According to PBEsol, Ge substituting for Si in CaFe2Si2 (I4/mmm) (1 in 10) has a substitution energy of 0.36 eV.
According to vdW-DF-cx, a Ga substitutional on Zn in ordered Cd0.8Zn0.2O (R3m, rhombohedral) (1-in-4 replacement) (remark: doubtful: it includes the strain energy of another functional's geometry) has a substitution energy of -0.97 eV.
According to PBEsol, KClF6 (R-3, rhombohedral) has an average volume per atom of 14.6 Å3/atom.
According to SCAN0, ordered MgSe0.5Te0.5 (I-42d, tetragonal) has an average volume per atom of 29.2 Å3/atom.
According to PBEsol, the (110) facet of Bi2AgF8 (C2/m, monoclinic) (3.5 Å slab) has a vacuum work function of 6.59 eV.
According to MS-PBEl, a Cl substitutional on Se (site 1 of 2) in Sc8As3PSe4 (R-3m, rhombohedral) (1-in-8 replacement) has a density of states within about 0.4 eV of the Fermi energy of 0.407 states/eV per atom.
At the PBEsol level, Ti2Si (P-62m, hexagonal) shows an average volume per atom of 15.3 Å3/atom.
At the MACE-MPA-0 (machine-learned potential) level, a neutral vacancy on the C sublattice in Hf2CN (R3m, rhombohedral) (28-atom supercell, referenced to the pure elements) shows an E_form of 1.59 eV.